α-NaS, (10$\bar{1}$0) face, 4.4 Å thick film by PBEsol => mean nearest-neighbor separation 2.419 Å, slab thickness between the outermost nuclei 2.391 Å, shortest nearest-neighbor distance 2.141 Å
SiO$_{2}$ (P6$_{2}$22, hexagonal) by PBEsol (remark: doubtful) => mean nearest-neighbor separation 1.613 Å, mean separation ⟨d⟩ between silicon and its 4 closest neighbors 1.613 Å
orthorhombic NiSi (Pnma, orthorhombic), (100) face, 5.1 Å thick film by PBEsol => mean nearest-neighbor separation 2.263 Å, slab thickness between the outermost nuclei 4.180 Å, shortest nearest-neighbor distance 2.250 Å
TlSe-type TlInTe2 (I4/mcm), (101) surface, 5.4 Å film by LDA => mean nearest-neighbor separation 2.867 Å, slab thickness between the outermost nuclei 3.432 Å, shortest nearest-neighbor distance 2.762 Å
PtSn$_{2}$SSe$_{5}$ (Cm, monoclinic), two-dimensional crystal, layer count 2 by rev-vdW-DF2 => mean nearest-neighbor separation 2.582 Å, height difference Δz between the highest and lowest atoms 9.283 Å, mean layer spacing 5.977 Å
VCo2Sn (Fm-3m), (110) surface, 4.2 Å film by PBEsol => mean nearest-neighbor separation 2.336 Å, slab thickness between the outermost nuclei 2.854 Å, shortest nearest-neighbor distance 2.233 Å
V2F3Br3, sheet by r²SCAN => mean nearest-neighbor separation 2.190 Å, height difference Δz between the highest and lowest atoms 2.479 Å, lattice parameter a 5.956 Å, mean separation ⟨d⟩ between fluorine and its 2 closest neighbors 1.994 Å
HfZrC (Pmn21), (100) surface, 8.3 Å film by LDA => mean nearest-neighbor separation 2.178 Å, slab thickness between the outermost nuclei 6.519 Å, shortest nearest-neighbor distance 2.112 Å
C14 Os$_{2}$Y, (10$\bar{1}$0) face, 9.1 Å thick film by r²SCAN => mean nearest-neighbor separation 2.659 Å, slab thickness between the outermost nuclei 7.867 Å, shortest nearest-neighbor distance 2.440 Å
β-GaS (P6$_{3}$/mmc, hexagonal), two-dimensional crystal, layer count 2 by PBE+D3(BJ) => mean nearest-neighbor separation 2.342 Å, height difference Δz between the highest and lowest atoms 12.36 Å, mean layer spacing 7.728 Å
manganese germanide MnGe (P2$_{1}$3, cubic), (001) face, 9.5 Å thick film by PBE => mean nearest-neighbor separation 2.455 Å, slab thickness between the outermost nuclei 8.171 Å, shortest nearest-neighbor distance 2.420 Å
indium copper oxide InCu$_{3}$O$_{2}$ (R$\bar{3}$m, rhombohedral), (0001) face, 6.5 Å thick film by PBEsol => mean nearest-neighbor separation 1.923 Å, slab thickness between the outermost nuclei 4.172 Å, shortest nearest-neighbor distance 1.836 Å
SrAu2As2 (P4/nmm), (100) surface, 4.5 Å film by PBEsol => mean nearest-neighbor separation 2.650 Å, slab thickness between the outermost nuclei 3.001 Å, shortest nearest-neighbor distance 2.533 Å
CuPt-type Ga$_{2}$AsSb, (11$\bar{2}$0) face, 6.3 Å thick film by PBE => mean nearest-neighbor separation 2.539 Å, slab thickness between the outermost nuclei 4.937 Å, shortest nearest-neighbor distance 2.471 Å
TiGeSi (Fdd2, orthorhombic), (100) face, 3.7 Å thick film by PBE => mean nearest-neighbor separation 2.507 Å, slab thickness between the outermost nuclei 2.886 Å, shortest nearest-neighbor distance 2.473 Å
TiWGa$_{6}$ intermetallic (C2/m, monoclinic), (010) face, 3.8 Å thick film by PBE => mean nearest-neighbor separation 2.594 Å, slab thickness between the outermost nuclei 2.765 Å, shortest nearest-neighbor distance 2.505 Å
indium gallium aluminum antimonide InGaAlSb$_{3}$ (P3m1, trigonal), (11$\bar{2}$0) face, 6.7 Å thick film by PBE => mean nearest-neighbor separation 2.719 Å, slab thickness between the outermost nuclei 5.287 Å, shortest nearest-neighbor distance 2.673 Å
NbWO4 (Cm), sheet, 2 layers by PBE+D3(BJ) => mean nearest-neighbor separation 2.035 Å, height difference Δz between the highest and lowest atoms 7.354 Å, mean layer spacing 4.956 Å
niobium tungsten chromium phosphide NbW$_{2}$CrP$_{2}$ (P4mm, tetragonal), (110) face, 9.0 Å thick film by PBE (remark: doubtful) => mean nearest-neighbor separation 2.431 Å, slab thickness between the outermost nuclei 8.030 Å, shortest nearest-neighbor distance 2.319 Å
gold oxide Au$_{2}$O$_{3}$ (Fdd2, orthorhombic), (010) face, 6.4 Å thick film by r²SCAN => mean nearest-neighbor separation 1.970 Å, slab thickness between the outermost nuclei 5.212 Å, shortest nearest-neighbor distance 1.945 Å
Ge$_{2}$BiSbTe$_{5}$ (Cm, monoclinic), (010) face, 12.1 Å thick film by r²SCAN => mean nearest-neighbor separation 2.793 Å, slab thickness between the outermost nuclei 9.757 Å, shortest nearest-neighbor distance 2.719 Å
zirconium chromium nitride Zr$_{4}$CrN$_{5}$ (Immm, orthorhombic), (010) face, 4.5 Å thick film by PBEsol => mean nearest-neighbor separation 2.156 Å, slab thickness between the outermost nuclei 2.945 Å, shortest nearest-neighbor distance 2.133 Å
indium gallium aluminum arsenide In$_{2}$Ga$_{2}$AlAs$_{5}$ (Cm, monoclinic), (010) face, 8.2 Å thick film by PBEsol => mean nearest-neighbor separation 2.484 Å, slab thickness between the outermost nuclei 6.937 Å, shortest nearest-neighbor distance 2.438 Å
Co, film, in (111) orientation,, ≈10 Å thick, Co → Ru substitution at the outermost Co sites by PBE => mean nearest-neighbor separation 2.443 Å, height difference Δz between the highest and lowest atoms 8.365 Å, substituent–host NN distance in the slab 2.568 Å